At the r2SCAN+rVV10 level, Ir₂Ni₂S₅ [Cm, monoclinic] shows a maximum atomic magnetic moment μ_max of 0.98 Bohr magnetons, a magnetization of 0.00 T and a modulus of the electron spin polarization P(E_F) of 0.00 %.
At the r²SCAN level, Au₂TcTl₅ [P3, trigonal] shows a density of 12.00 g/cc, an energy above the convex hull of competing phases of 63 meV atom⁻¹, a cohesion energy of 2.92 eV/atom and a density of states at the Fermi level of 0.50 per eV per atom.
At the r2SCAN+U level, CaIn₂NiO₅ [P2/m, monoclinic] shows a volume per atom of 12.0 Å3/atom.
At the r2SCAN+rVV10 level, the (10-10) facet of palladium(II) disulfate (PdS₂O₇) [P6₃/m, hexagonal] shows a surface energy of 0.04 J/m^2.
At the r2SCAN+U level, KCu2O2 [Cmcm] shows a shear modulus μ of 27 GPa and a modulus of elasticity in tension of 70 GPa.
At the r²SCAN level, calcium fluoride (CaF₂) [I4₁/amd, tetragonal] shows a density of 2.40 g/cc, an energy above the convex hull of competing phases of 115 meV atom⁻¹ and a cohesion energy of 5.41 eV/atom. Experimentally, CaF2 (CaF2 type, Fm-3m) has a density of 3.18 g/cm³. Experimentally, CaF2 (Fm-3m) has a cohesive energy of 5.348 eV per atom (enthalpy of atomization).
At the r²SCAN level, V7CrGa4N4 [P-3m1] shows a volume per atom of 11.6 Å3/atom.
At the r²SCAN level, H₆IrNaY [F-43m, cubic] (remark: the crystal is unstable) shows a reaction energy for H₂ evolution of 0.03 eV per molecule.